- Al3Co2NbTi2 in Pmm2: PET-OMat-S (machine-learned potential) lowest zone-centre optic mode frequency (negative when imaginary) 144.9 cm-1
- WTaSi2 in Pmc21: MACE-MPA-0 (machine-learned potential) lowest zone-centre optic mode frequency (negative when imaginary) 48.69 cm-1
- PbGeC2 in P-4m2, -2% uniaxial deformation along [110]: PET-OMat-S (machine-learned potential) lowest zone-centre optic mode frequency (negative when imaginary) 129.8 cm-1
- rhombohedral germanium telluride, -2.4% biaxial (10-10) strain at constant perpendicular cell length: PET-OMAD-S (machine-learned potential) lowest zone-centre optic mode frequency (negative when imaginary) 48.79 cm-1
- CuIn2 in Fm-3m, +0.8% uniaxial deformation along [001]: DFT-LDA lowest zone-centre optic mode frequency (negative when imaginary) 122.4 cm-1
- Ta2Cu2P3Cl3 in Amm2: MACE-MPA-0 (machine-learned potential) lowest zone-centre optic mode frequency (negative when imaginary) 21.47 cm-1
- Co3Cu5 in P-6m2: SevenNet-l3i5 (machine-learned potential) lowest zone-centre optic mode frequency (negative when imaginary) -85.83 cm-1
- BiSbSeTe2, sheet: MACE-MPA-0 (machine-learned potential) lowest zone-centre optic mode frequency (negative when imaginary) 43.38 cm-1
- SnAg2Cu in Fm-3m: DFT (PBEsol) lowest zone-centre optic mode frequency (negative when imaginary) 96.38 cm-1
- Ti in P6/mmm, -0.8% biaxial strain in the (11-20) plane: MACE-MPA-0 (machine-learned potential) lowest zone-centre optic mode frequency (negative when imaginary) 88.77 cm-1
- Na4MgTe2Cl2 in I4/mmm: DFT (PBE) (remark: doubtful) lowest zone-centre optic mode frequency (negative when imaginary) 10.82 cm-1
- wurtzite GaSb in P63mc, -1% uniaxial strain along [0001]: DFT (PBE) lowest zone-centre optic mode frequency (negative when imaginary) 33.97 cm-1
- GeTi3O8 in P312: GFN1-xTB (tight binding) lowest zone-centre optic mode frequency (negative when imaginary) -33.85 cm-1
- ordered PbSe0.5Te0.5 in R-3m: DFT-LDA lowest zone-centre optic mode frequency (negative when imaginary) 30.21 cm-1
- Cu3PAs in Pmm2: DFT (PBE) lowest zone-centre optic mode frequency (negative when imaginary) 63.56 cm-1
- CrNbTa4C4 in C2/m: PET-OMat-S (machine-learned potential) lowest zone-centre optic mode frequency (negative when imaginary) 91.71 cm-1
- ordered CuGa0.5Al0.5O2 in C2/m: DFT (PBE) lowest zone-centre optic mode frequency (negative when imaginary) 98.12 cm-1, ⟨ε∞⟩ 5.634
- Si3C in P-4m2: DFT (PBE) lowest zone-centre optic mode frequency (negative when imaginary) 188.2 cm-1
- trigonal Se in P3121, +2% biaxial strain in the (0001) plane: DFT-LDA (remark: doubtful: it relaxed to a cell whose proportions differ from the given one's by over 8%) lowest zone-centre optic mode frequency (negative when imaginary) 131.2 cm-1
- AlIn2SbAs2 in I-4m2: DFT (PBE) lowest zone-centre optic mode frequency (negative when imaginary) 40.94 cm-1
- HgCd2STe2 in P3m1: Stillinger-Weber (force field) lowest zone-centre optic mode frequency (negative when imaginary) 41.49 cm-1
- PbSi3 in P3m1: PET-MAD-S 1.6 (machine-learned potential) lowest zone-centre optic mode frequency (negative when imaginary) 69.10 cm-1
- ordered Sn0.5Si0.5O2 in Cmmm, +2.4% biaxial (001) strain at constant perpendicular cell length: PET-OMAD-S (machine-learned potential) lowest zone-centre optic mode frequency (negative when imaginary) 167.2 cm-1
- ordered In0.8Ga0.2As0.6Sb0.4 in Cm: PET-OMAD-S+D3(BJ) (machine-learned potential) lowest zone-centre optic mode frequency (negative when imaginary) 35.87 cm-1